[r²SCAN] ilmenite-type calcium tin oxide (0001) surface, Ca termination above 3 O: mean of the two principal surface stresses (tension positive) = -0.1 N/m
[r²SCAN] ordered Mg0.5Cd0.5O (10-14) surface (space group No. 166), O termination above MgCd: mean of the two principal surface stresses (tension positive) = 3.5 N/m
[r²SCAN] CoP2 (cobalt diphosphide) (space group No. 14), (100) slab, P termination above Co: mean of the two principal surface stresses (tension positive) = -0.6 N/m
[r²SCAN] YbGa2Al2 (space group I4/mmm), (103) surface, ending in Al over Ga: mean of the two principal surface stresses (tension positive) = 2.0 N/m
[r²SCAN] C49 titanium digermanide (001) surface, TiGe2 termination above TiGe2: mean of the two principal surface stresses (tension positive) = 2.5 N/m
[r²SCAN] ordered SrIn0.5Al1.5 (010) surface (space group No. 8), Sr2InAl3 termination above Sr2InAl3: mean of the two principal surface stresses (tension positive) = 0.7 N/m
[r²SCAN] Zr9Co7In14 intermetallic (space group No. 225), (100) slab, a half-occupied layer of In termination above Co: mean of the two principal surface stresses (tension positive) = 1.8 N/m
[r²SCAN] TiNb2C3 (space group C2/m), (131) surface, ending in TiNb2C3 over TiNb2C3: mean of the two principal surface stresses (tension positive) = 3.0 N/m
[r²SCAN] LaRhIn2 intermetallic (space group No. 63), (001) slab, In termination above LaRh: mean of the two principal surface stresses (tension positive) = 0.8 N/m
[r²SCAN+rVV10] lanthanum telluride (La2Te) (space group No. 139), (103) slab, a half-occupied layer of La termination above Te: mean of the two principal surface stresses (tension positive) = 1.2 N/m
[r²SCAN+rVV10] cadmium beryllium selenide (Cd4BeSe5) (space group No. 82), (110) slab, a half-occupied layer of Se termination above Cd: mean of the two principal surface stresses (tension positive) = 0.3 N/m
[r²SCAN+rVV10] BaAu2SiSe4 (010) surface (space group No. 23), 2 Se termination above BaAu2Si: mean of the two principal surface stresses (tension positive) = 0.7 N/m
[r²SCAN] silver scandium selenide (AgScSe2) (space group No. 164), (10-10) slab, Se termination above AgSc: mean of the two principal surface stresses (tension positive) = 0.6 N/m
[r²SCAN] B2 ScRh (100) surface (space group No. 221), a half-occupied layer of Rh termination above Sc: mean of the two principal surface stresses (tension positive) = 0.5 N/m
[r²SCAN] PrCuSb2 (space group P4/nmm), (101) surface, ending in Sb over CuSb: mean of the two principal surface stresses (tension positive) = 1.0 N/m
[r²SCAN] barium strontium titanium oxide (Ba3SrTi4O12) (space group No. 107), (100) slab, a half-occupied layer of Ti4O8 termination above Ba3SrO4: mean of the two principal surface stresses (tension positive) = 2.4 N/m
[r²SCAN] YPdGa (space group Pnma), (001) surface, ending in Y over Pd: mean of the two principal surface stresses (tension positive) = 1.6 N/m
[r²SCAN] HfGe (space group Fm-3m), (111) surface, ending in half a plane of Hf over Ge: mean of the two principal surface stresses (tension positive) = -0.2 N/m
[r²SCAN+rVV10] vanadium telluride (V2Te9) (space group No. 15), (110) slab, 2 Te termination above V: mean of the two principal surface stresses (tension positive) = 0.2 N/m
[r²SCAN] Ti3TaC4 (space group Pm-3m), (110) surface, ending in half a plane of Ti2C2 over TiTaC2: mean of the two principal surface stresses (tension positive) = 0.7 N/m
[r²SCAN] lutetium ruthenium oxide (Lu2Ru2O7) (space group No. 227), (100) slab, a half-occupied layer of Lu2Ru2 termination above O: mean of the two principal surface stresses (tension positive) = -1.3 N/m
[r²SCAN] monoclinic lanthanum dititanate (001) surface, O termination above O, La, O, O and La: mean of the two principal surface stresses (tension positive) = 0.2 N/m
[r²SCAN] ordered TiGe0.5Si1.5 (100) surface (space group No. 59), Ti2GeSi3 termination above Ti2GeSi3: mean of the two principal surface stresses (tension positive) = 2.1 N/m
[r²SCAN+rVV10] Sn(SCN)F (space group Pnma), (001) surface, ending in S over SnC: mean of the two principal surface stresses (tension positive) = 0.2 N/m